Simulation summary

Task: estimate the HSE result for Mg3Au2Cu (Cmmm) (remark: without LO-TO splitting).
Answer: highest zone-center phonon 273 cm⁻¹

Q: What does r²SCAN give for magnesium phosphide (MgP₂) (Pna2₁, orthorhombic) (remark: without LO-TO splitting)?
A: The highest zone-center phonon is 466 cm⁻¹.

Q: What does GGA-PBEsol give for Co₅Al₂ intermetallic (R3̄m, rhombohedral) (remark: without LO-TO splitting)?
A: The highest zone-center phonon is 384 cm⁻¹.

Q: What does MACE-MPA-0 (machine-learned potential) give for Zn3V2O8 (P-1) (remark: without LO-TO splitting)?
A: The highest zone-center phonon is 860 cm⁻¹.